DFT results

crystal & theory & remark & result \\
\hline
P63/mmc WSe2(0001) on P-1 Ca2V2O7(001) & r²SCAN+rVV10 & - & work of separation 0.354 J m-2; closest atomic contact across the interface 2.89 Å; interfacial dipole -0.0923 eV \\
cubic TiN(100)/orthorhombic YF₃(010) stack & r²SCAN+rVV10 & this method failed a lab check: work of separation & work of separation 0.461 J m-2 \\
hexagonal Mg(0001)/anti-Ruddlesden–Popper Ca₄Bi₂O(001) stack & r²SCAN+rVV10 & this method failed a lab check: work of separation & work of separation 0.602 J m-2 \\
orthorhombic Cr₃C₂(001)/hexagonal Mg(101̄1) stack, lattice match 3 & r²SCAN+rVV10 & - & work of separation 2.53 J m-2; closest atomic contact across the interface 2.45 Å; V_CPD 0.925 eV \\
hexagonal Ti(101̄1)/orthorhombic ScGe(010) stack & r²SCAN+rVV10 & - & work of separation 2.97 J m-2; closest atomic contact across the interface 2.62 Å; V_CPD 1.37 eV \\
monoclinic Pt₃Si(101̄)/β-Mg₂Si(110) stack & r²SCAN+rVV10 & this method failed a lab check: work of separation & work of separation 2.69 J m-2 \\
cubic NbN(100)/cubic V₃Sn(100) stack & r²SCAN+rVV10 & - & work of separation 2.98 J m-2; closest atomic contact across the interface 2.01 Å; V_CPD -0.814 eV \\
hexagonal Ru₂B₃(101̄1)/TaN(101̄0) (P6̄2m) stack & r²SCAN+rVV10 & - & work of separation 4.14 J m-2; closest atomic contact across the interface 1.44 Å \\
cubic NiMnSb(100)/tetragonal SnF₄(001) stack & r²SCAN+rVV10 & this method failed a lab check: work of separation & work of separation 1.00 J m-2 \\
cubic Ir(100)/L12 HfIr₃(100) stack, lattice match 2 & r²SCAN+rVV10 & - & work of separation 7.34 J m-2; closest atomic contact across the interface 2.78 Å; V_CPD 0.807 eV \\
rhombohedral Ba₂NF(101̄4)/tetragonal InGaAs₂(001) [zincblende (100)] stack, lattice match 2 & r²SCAN+rVV10 & - & work of separation 1.22 J m-2; closest atomic contact across the interface 1.84 Å; interfacial dipole -2.12 eV \\
Fm-3m HfN(100) on P21/m ZrSe3(001) & r²SCAN+rVV10 & this method failed a lab check: work of separation & work of separation 1.75 J m-2 \\
tetragonal LuPO₄(100)/monoclinic Y₂GeO₅(201̄) stack & r²SCAN+rVV10 & - & work of separation 1.11 J m-2; closest atomic contact across the interface 2.08 Å; interfacial dipole 0.585 eV \\
cubic Mg₂Sn(111)/cubic CaO(100) stack & r²SCAN+rVV10 & - & work of separation 0.771 J m-2; closest atomic contact across the interface 2.04 Å; interfacial dipole 1.73 eV \\
Mo(110) on a BaWO₄(001) substrate & r²SCAN+rVV10 & this method failed a lab check: a work of adhesion's change between two substrates & work of separation 1.32 J m-2; work of adhesion (lesser of the work of separation and twice the metal surface energy) 1.32 J m-2; Young's contact angle 128 ° \\
tetragonal CuAl₂(110)/orthorhombic TiSi(001) stack, lattice match 3 & r²SCAN+rVV10 & - & work of separation 2.28 J m-2; closest atomic contact across the interface 2.44 Å; V_CPD 0.543 eV \\